Simulation summary

rhombohedral YSbO₃ (R3m) by LDA => atomic volume 16.8 Å³/atom
CsZnAs (P63/mmc) by HSE06 => atomic volume 31.3 Å³/atom
CsKPdO2 (C2/m) by MACE-MPA-0 (machine-learned potential) => atomic volume 20.4 Å³/atom
In2Sb2S3Se3 (R3m) by HSE06+D3(BJ) => atomic volume 23.6 Å³/atom
CaPtAs2O8 (C2/m) by r2SCAN => atomic volume 13.0 Å³/atom
tetragonal Ga₄AlP₅ (I4̄m2) by PBEsol => atomic volume 20.2 Å³/atom
CaLaPdCu (Amm2) by HSE06 => atomic volume 25.2 Å³/atom
Na2LiInBr2Cl4 (P1), -1.6% uniaxial strain along [100] by PBEsol => atomic volume 26.2 Å³/atom